Computed values

Within DFT-HSE06, Nb on Hf's site next to Sr on Hf's site in monoclinic HfO2 in P21/c (charge -2, spin 1/2, about C1 symmetry, nucleus: Hf with 7 O at 2.07 to 2.26 Å, 3.43 Å from the atom with the most spin) (remark: hardly checked against measurements for such a metal; the isotropic part lacks core polarization) is found to have a ¹⁷⁷Hf isotropic hyperfine parameter a_iso of 5.45 MHz and an axial part (A∥ − A_iso)/2 of the ¹⁷⁷Hf hyperfine tensor of 0.17 MHz.